We ran LC-ωPBE-D3(BJ)/SMD//B3LYP-D4 on the aqueous cleavage of the Si-N bond of Si(NH2)F2-NH2 (a cluster model of silicon nitride) by acid hydrolysis with H3O⁺ (3 further explicit waters, etchant at 1 mol/L, associative path) (remark: this method missed its lab check) and found that its free energy of the fourth transition state (forming the Si–O bond) with respect to the isolated reactants at 25 °C is -46.1 kJ mol⁻¹, its Gibbs free energy at 25 °C of adduct intermediate Int5 referenced to the infinitely separated reactants is -79.8 kJ mol⁻¹, its Gibbs energy of the fifth transition state relative to the separated reactants (Si-N breaks and H transfer, 25 °C) is -15.0 kJ/mol and its G(product complex) − G(separated reactants) at 25 °C is -112.8 kJ mol⁻¹.
We ran PBE0-D3(BJ)/SMD//B3LYP-D4 on the aqueous cleavage of the Si-N bond of Si(NH2)2F-NHSiH3 (a cluster model of silicon nitride) by H3PO4 (4 further explicit waters, etchant at 1 mol/L, associative path) (remark: this method missed its lab check; in ωB97M-V/SMD it lies below a neighboring minimum, so is no barrier from that side) and found that its TS4 Gibbs energy ΔG referenced to the separate reactants at 25 °C (transfer of hydrogen) is -62.9 kJ mol⁻¹.
When H3O⁺-assisted cleavage of the Si–O bond by HF in water for the SiF3-OSi(OSiH3)3 cluster model of SiO2 (3 additional explicit water molecules, 1 M preassociated etchant, associative pathway) is calculated with PBE0-D3(BJ)/SMD//B3LYP-D4 (remark: this method missed its lab check), the fourth transition-state free energy with respect to infinitely separated reactants (silicon–oxygen bond cleavage, 25 °C) is 59.6 kJ mol⁻¹ and the G(product complex) − G(separated reactants) at 25 °C is 39.9 kJ mol⁻¹.
We ran PBE0-D3(BJ)/SMD//B3LYP-D4 on Si-O bond breaking (silylated oxide or low-k film cluster: SiF3-OSi(CH3)3, etching species: OH⁻, solvent: water) (3 additional explicit H₂O, etchant at 1 mol L⁻¹, associative reaction path) (remark: this method missed its lab check; in ωB97M-V/SMD it lies below a neighboring minimum, so is no barrier from that side) and found that its fourth transition-state free energy with respect to infinitely separated reactants (silicon–oxygen bond cleavage, 25 °C) is -2.9 kJ mol⁻¹.
When the aqueous reaction of water with the SiO2 model cluster Si(OSiH3)2F-OSiH3 that breaks the Si–O bond (neat H₂O, associative path, 3 added explicit H₂O) is calculated with ωB97M-V/SMD//B3LYP-D4 (remark: this method missed its lab check), the fourth transition-state free energy with respect to infinitely separated reactants (silicon–oxygen bond cleavage, 25 °C) is 52.1 kJ mol⁻¹ and the G(product complex) − G(separated reactants) at 25 °C is 29.3 kJ mol⁻¹.
When the aqueous cleavage of the Si-N bond of Si(SiH3)(NH2)2-NHSiH3 (a cluster model of silicon-rich nitride) by water (3 further explicit waters, in pure water, associative path) is calculated with LC-ωPBE-D3(BJ)/SMD//B3LYP-D4 (remark: this method missed its lab check), the fourth transition-state free energy with respect to infinitely separated reactants (silicon–nitrogen bond cleavage, 25 °C) is 14.4 kJ mol⁻¹ and the G(product complex) − G(separated reactants) at 25 °C is -33.4 kJ mol⁻¹.
When the aqueous cleavage of the Si-N bond of Si(NHSiH3)(OH)2-NHSiH3 (a cluster model of silicon nitride) by acid hydrolysis with H3O⁺ (3 further explicit waters, etchant at 1 mol/L, associative path) is calculated with r²SCAN-D4/SMD//B3LYP-D4 (remark: this method missed its lab check; no saddle was found, so a constrained structure stands in for it), the fourth transition-state free energy with respect to infinitely separated reactants (silicon–nitrogen bond cleavage, 25 °C) is 9.4 kJ mol⁻¹.
When the aqueous cleavage of the In-As bond of In(OH)2(H2O)-AsH2 (a cluster model of InAs) by acetic acid (3 further explicit waters, etchant at 1 mol/L, a path on which the metal first binds the new group) is calculated with PBE0-D3(BJ)/SMD//B3LYP-D4 (remark: this method missed its lab check; the vibrations don't confirm a saddle; includes the metal's uptake of water; the metal may hold too few waters), the fourth transition-state free energy with respect to infinitely separated reactants (indium–arsenic bond cleavage, 25 °C) is 29.2 kJ mol⁻¹.
We ran ωB97M-V/SMD//B3LYP-D4 on the aqueous reaction of water with the SiGeSn model cluster SiF3-SnH3 that breaks the Si–Sn bond (neat H₂O, associative path, 3 added explicit H₂O) (remark: this method missed its lab check) and found that its TS4 Gibbs energy ΔG referenced to the separate reactants at 25 °C (transfer of hydrogen) is 36.3 kJ mol⁻¹ and its G(product complex) − G(separated reactants) at 25 °C is -67.6 kJ mol⁻¹.
We ran ωB97M-V/C-PCM//B3LYP-D4 on the aqueous cleavage of the Si-N bond of Si(OH)3-NHSiH3 (a cluster model of silicon nitride) by HO2⁻ (keeping its O-O bond) (3 additional explicit H₂O, etchant at 1 mol L⁻¹, associative reaction path) (remark: this method missed its lab check; in ωB97M-V/SMD it lies below a neighboring minimum, so is no barrier from that side) and found that its fourth transition-state free energy with respect to infinitely separated reactants (silicon–nitrogen bond cleavage, 25 °C) is 12.1 kJ mol⁻¹.
We ran ωB97M-V/SMD//B3LYP-D4 on the aqueous-phase attack of the OH⁻ ion that cleaves the Si–N bond of Si(OH)2F-NHSiH3 (a cluster representing silicon nitride) (3 additional explicit H₂O, etchant at 1 mol L⁻¹, associative reaction path) (remark: this method missed its lab check) and found that its fourth transition-state free energy with respect to infinitely separated reactants (silicon–nitrogen bond cleavage, 25 °C) is -2.5 kJ mol⁻¹ and its G(product complex) − G(separated reactants) at 25 °C is -49.5 kJ mol⁻¹.
When the reaction of the F⁻ anion with the silicon nitride model compound Si(NH2)(OH)2-NH2 to break the Si–N bond under aqueous conditions (3 additional explicit H₂O, etchant at 1 mol L⁻¹, associative reaction path) is calculated with ωB97M-V/SMD//B3LYP-D4 (remark: this method missed its lab check), the fourth transition-state free energy with respect to infinitely separated reactants (silicon–nitrogen bond cleavage, 25 °C) is 28.4 kJ mol⁻¹ and the G(product complex) − G(separated reactants) at 25 °C is -13.3 kJ mol⁻¹.
When the wet-etch step in which aqueous H2O2 breaks the Nb-O bond of the Nb2O5 cluster model NbO(OH)2-ONbO(OH)2 while keeping its own O-O bond (3 additional explicit H₂O, etchant at 1 mol L⁻¹, path starting with binding of the new group at the metal center) is calculated with r²SCAN-D4/SMD//B3LYP-D4 (remark: this method missed its lab check; no saddle was found, so a constrained structure stands in for it; includes the metal's uptake of water; the metal may hold too few waters; forms with a further bridge, which can be much lower, were left out), the fourth transition-state free energy with respect to infinitely separated reactants (niobium–oxygen bond cleavage, 25 °C) is -18.7 kJ mol⁻¹.
We ran r²SCAN-D4/SMD//B3LYP-D4 on the aqueous cleavage of the Si-N bond of Si(NH2)2(OH)-NHSiH3 (a cluster model of silicon nitride) by water (helped by NH4⁺) (3 further explicit waters, etchant at 1 mol/L, associative path) (remark: this method missed its lab check) and found that its fourth transition-state free energy with respect to infinitely separated reactants (silicon–nitrogen bond cleavage, 25 °C) is -0.9 kJ mol⁻¹ and its G(product complex) − G(separated reactants) at 25 °C is -70.0 kJ mol⁻¹.
We ran LC-ωPBE-D3(BJ)/SMD//B3LYP-D4 on the aqueous cleavage of the Si-O bond of Si(OH)F2-OSi(OH)3 (a cluster model of SiO2) by HF2⁻ with NH4⁺ (3 further explicit waters, etchant at 1 mol/L, its parts already together, associative path) (remark: this method missed its lab check) and found that its fourth transition-state free energy with respect to infinitely separated reactants (silicon–oxygen bond cleavage, 25 °C) is 13.2 kJ mol⁻¹ and its G(product complex) − G(separated reactants) at 25 °C is -10.7 kJ mol⁻¹.
We ran LC-ωPBE-D3(BJ)/SMD//B3LYP-D4 on the breaking of the Ge-O bond in a cluster model of GeO2, GeCl3-OGeH3, on reaction with F⁻ in the aqueous phase (3 additional explicit H₂O, etchant at 1 mol L⁻¹, associative reaction path) (remark: this method missed its lab check) and found that its fourth transition-state free energy with respect to infinitely separated reactants (germanium–oxygen bond cleavage, 25 °C) is 32.2 kJ mol⁻¹ and its G(product complex) − G(separated reactants) at 25 °C is 9.9 kJ mol⁻¹.
When H3O⁺-assisted cleavage of the Zr–O bond by HF in water for the Zr(OH)2F-OZr(OH)3 cluster model of ZrO2 (via initial addition of the incoming ligand to the metal, 1 M etchant as a preformed complex, 3 added explicit waters) is calculated with PBE0-D3(BJ)/SMD//B3LYP-D4 (remark: this method missed its lab check; includes the metal's uptake of water; the metal may hold too few waters; forms with a further bridge, which can be much lower, were left out), the fourth transition-state free energy with respect to infinitely separated reactants (zirconium–oxygen bond cleavage, 25 °C) is -94.2 kJ mol⁻¹ and the G(product complex) − G(separated reactants) at 25 °C is -106.2 kJ mol⁻¹.
When the scission of the germanium–oxygen bond in Ge(OH)3-OSiH3 (a molecular model for the oxide of SiGe) by NH3 in water (3 additional explicit H₂O, etchant at 1 mol L⁻¹, associative reaction path) is calculated with r²SCAN-D4/SMD//B3LYP-D4 (remark: this method missed its lab check; in ωB97M-V/SMD it lies below a neighboring minimum, so is no barrier from that side), the fourth transition-state free energy with respect to infinitely separated reactants (germanium–oxygen bond cleavage, 25 °C) is 39.4 kJ mol⁻¹.
We ran LC-ωPBE-D3(BJ)/SMD//B3LYP-D4 on HF2⁻-induced splitting of Si(GeH3)F2-GeH3 (SiGe model cluster) at its Si–Ge bond under aqueous conditions (3 additional explicit H₂O, etchant at 1 mol L⁻¹, associative reaction path) (remark: this method missed its lab check) and found that its TS4 Gibbs energy ΔG referenced to the separate reactants at 25 °C (transfer of hydrogen) is 26.9 kJ mol⁻¹ and its G(product complex) − G(separated reactants) at 25 °C is -109.2 kJ mol⁻¹.
When the hydrolysis of Si(OSiH3)3-NHSiH3 (a SiON cluster model) at the Si-N bond by liquid water (neat H₂O, associative path, 3 added explicit H₂O) is calculated with PBE0-D3(BJ)/SMD//B3LYP-D4 (remark: this method missed its lab check), the fourth transition-state free energy with respect to infinitely separated reactants (silicon–nitrogen bond cleavage, 25 °C) is 29.8 kJ mol⁻¹ and the G(product complex) − G(separated reactants) at 25 °C is -6.2 kJ mol⁻¹.
We ran PBE0-D3(BJ)/SMD//B3LYP-D4 on the aqueous-phase attack of the H2F3⁻ ion that cleaves the Si–N bond of Si(NH2)2(OH)-NHSiH3 (a cluster representing silicon nitride) (3 additional explicit H₂O, etchant at 1 mol L⁻¹, associative reaction path) (remark: this method missed its lab check; in ωB97M-V/SMD it lies below a neighboring minimum, so is no barrier from that side) and found that its TS4 Gibbs energy ΔG referenced to the separate reactants at 25 °C (transfer of hydrogen) is -36.3 kJ mol⁻¹.
We ran ωB97M-V/C-PCM//B3LYP-D4 on HF2⁻-induced splitting of SiH(GeH3)(OH)-GeH3 (SiGe model cluster) at its Si–Ge bond under aqueous conditions (3 additional explicit H₂O, etchant at 1 mol L⁻¹, associative reaction path) (remark: this method missed its lab check; in ωB97M-V/SMD it lies below a neighboring minimum, so is no barrier from that side) and found that its TS4 Gibbs energy ΔG referenced to the separate reactants at 25 °C (transfer of hydrogen) is 22.4 kJ mol⁻¹.
When HF2⁻-induced splitting of SiH2(GeH3)-GeH3 (SiGe model cluster) at its Si–Ge bond under aqueous conditions (3 additional explicit H₂O, etchant at 1 mol L⁻¹, associative reaction path) is calculated with r²SCAN-D4/SMD//B3LYP-D4 (remark: this method missed its lab check), the ΔG(isolated reactants → TS4 with 2 H transfers) at 25 °C is 71.0 kJ mol⁻¹ and the G(product complex) − G(separated reactants) at 25 °C is -38.3 kJ mol⁻¹.
We ran PBE0-D3(BJ)/SMD//B3LYP-D4 on Si–N bond cleavage by H3PO4 together with H3O⁺ in the silicon nitride cluster model Si(NH2)2(OH)-NHSiH3 in aqueous solution (3 additional explicit water molecules, 1 M preassociated etchant, associative pathway) (remark: this method missed its lab check; no saddle was found, so a constrained structure stands in for it) and found that its fourth transition-state free energy with respect to infinitely separated reactants (silicon–nitrogen bond cleavage, 25 °C) is -51.0 kJ mol⁻¹.
We ran LC-ωPBE-D3(BJ)/SMD//B3LYP-D4 on the acid-hydrolytic rupture of the Si–N linkage of Si(NH2)F2-N(SiH3)2 (a molecular model of silicon nitride) by H3O⁺ in aqueous media (3 additional explicit H₂O, etchant at 1 mol L⁻¹, associative reaction path) (remark: this method missed its lab check) and found that its fourth transition-state free energy with respect to infinitely separated reactants (silicon–nitrogen bond cleavage, 25 °C) is 22.3 kJ mol⁻¹ and its G(product complex) − G(separated reactants) at 25 °C is -48.7 kJ mol⁻¹.
When the aqueous cleavage of the Si-N bond of Si(NH2)3-NH2 (a cluster model of silicon nitride) by H3PO4 with H3O⁺ (3 further explicit waters, etchant at 1 mol/L, its parts already together, associative path) is calculated with ωB97M-V/C-PCM//B3LYP-D4 (remark: this method missed its lab check; in ωB97M-V/SMD it lies below a neighboring minimum, so is no barrier from that side), the ΔG(isolated reactants → TS4 with 2 H transfers) at 25 °C is -136.3 kJ mol⁻¹.
When the aqueous cleavage of the Si-N bond of Si(NH2)2(OH)-NHSiH3 (a cluster model of silicon nitride) by HF with acetic acid (3 further explicit waters, etchant at 1 mol/L, its parts already together, associative path) is calculated with LC-ωPBE-D3(BJ)/SMD//B3LYP-D4 (remark: this method missed its lab check), the ΔG(isolated reactants → TS4 with 2 H transfers) at 25 °C is -11.8 kJ mol⁻¹, the ΔG(INT4) vs. separated reactants (adduct, 25 °C) is -85.7 kJ mol⁻¹, the Gibbs free energy of the fifth transition state (Si–N bond cleavage) relative to the separated reactants at 25 °C is -58.0 kJ mol⁻¹ and the G(product complex) − G(separated reactants) at 25 °C is -94.0 kJ mol⁻¹.
When the aqueous-phase attack of the HF2⁻ ion that cleaves the Si–N bond of SiF3-NHSi(OH)3 (a cluster representing silicon nitride) (3 additional explicit H₂O, etchant at 1 mol L⁻¹, associative reaction path) is calculated with PBE0-D3(BJ)/SMD//B3LYP-D4 (remark: this method missed its lab check), the Gibbs energy ΔG of the fourth TS (silicon–nitrogen bond cleavage and hydrogen transfer) relative to the separate reactants at 25 °C is -31.3 kJ mol⁻¹ and the G(product complex) − G(separated reactants) at 25 °C is -79.6 kJ mol⁻¹.
When the aqueous-phase attack of the HF2⁻ ion that cleaves the Si–N bond of Si(NHSiH3)2(NH2)-NHSiH3 (a cluster representing silicon nitride) (3 additional explicit H₂O, etchant at 1 mol L⁻¹, associative reaction path) is calculated with ωB97M-V/SMD//B3LYP-D4 (remark: this method missed its lab check), the fourth transition-state free energy with respect to infinitely separated reactants (silicon–nitrogen bond cleavage, 25 °C) is 14.1 kJ mol⁻¹ and the G(product complex) − G(separated reactants) at 25 °C is -42.7 kJ mol⁻¹.
When H3PO4 attack on SiF3-OB(OH)3⁻, a cluster representing borosilicate glass, with Si–O bond breaking in aqueous medium (3 additional explicit H₂O, etchant at 1 mol L⁻¹, associative reaction path) is calculated with r²SCAN-D4/SMD//B3LYP-D4 (remark: this method missed its lab check; in ωB97M-V/SMD it lies below a neighboring minimum, so is no barrier from that side), the ΔG(isolated reactants → TS4 with 2 H transfers) at 25 °C is -6.4 kJ mol⁻¹.
We ran ωB97M-V/SMD//B3LYP-D4 on the aqueous cleavage of the Si-N bond of Si(NH2)3-NHSiH3 (a cluster model of silicon nitride) by water (helped by NH4⁺) (3 additional explicit H₂O, etchant at 1 mol L⁻¹, associative reaction path) (remark: this method missed its lab check) and found that its TS4 Gibbs energy ΔG referenced to the separate reactants at 25 °C (transfer of hydrogen) is 22.6 kJ mol⁻¹, its ΔG(INT4) vs. separated reactants (adduct, 25 °C) is 14.3 kJ mol⁻¹, its ΔG(TS5) vs. separated reactants (H transfer, 25 °C) is 25.7 kJ mol⁻¹, its Gibbs free energy at 25 °C of adduct intermediate Int5 referenced to the infinitely separated reactants is 11.6 kJ mol⁻¹, its Gibbs energy of the sixth activated complex (Si-N cleavage) minus the summed Gibbs energies of the isolated reactants at 25 °C is 14.6 kJ mol⁻¹ and its G(product complex) − G(separated reactants) at 25 °C is -68.4 kJ mol⁻¹.
We ran DLPNO-CCSD(T)/CBS//B3LYP-D4 plus ωB97M-V/SMD solvation on Si–Si bond rupture in aqueous medium with HF2⁻ as the etching species (silicon represented by the cluster SiHF2–SiH3) (3 additional explicit H₂O, etchant at 1 mol L⁻¹, associative reaction path) (remark: this method missed its lab check; in ωB97M-V/SMD it lies below a neighboring minimum, so is no barrier from that side) and found that its ΔG(isolated reactants → TS4 with 2 H transfers) at 25 °C is 24.0 kJ mol⁻¹.